Computed values

1. Y2Ir3Ga (R-3m): DFT (PBEsol) formation energy per atom -0.82 eV atom⁻¹
2. Mg3Te2Cl2 (I213): r2SCAN meta-GGA formation energy per atom -1.42 eV atom⁻¹
3. PtAuAl2 (Fm-3m): RPA@r²SCAN formation energy per atom -0.60 eV atom⁻¹
4. Ca2HgNP (P4/mmm): TM formation energy per atom -0.58 eV atom⁻¹
5. FePdCu2 (P4mm): PET-OMat-S (machine-learned potential) formation energy per atom 0.00 eV atom⁻¹
6. In4S4TeSe (Imm2): PET-OMAD-S (machine-learned potential) formation energy per atom -0.48 eV atom⁻¹
7. Rb3In2I5 (C2/m): HSE06 hybrid DFT formation energy per atom -1.25 eV atom⁻¹
8. Co2RuSn (Fm-3m): PET-OMat-S (machine-learned potential) formation energy per atom 0.19 eV atom⁻¹
9. AsSCl (P3m1): PET-MAD-S 1.6+D3(BJ) (machine-learned potential) formation energy per atom -0.45 eV atom⁻¹
10. CsCoS2 (Immm): DFT (PBEsol) formation energy per atom -0.76 eV atom⁻¹
11. CrP (Cmcm): rev-vdW-DF2 (remark: doubtful: it includes the strain energy of another functional's geometry) formation energy per atom -0.29 eV atom⁻¹ [experiment: CrP (Pnma): formation enthalpy = -106.7 kJ/mol (298 K)]
12. Fe2Ni3Pt (P4/mmm): DFT (PBEsol) formation energy per atom -0.03 eV atom⁻¹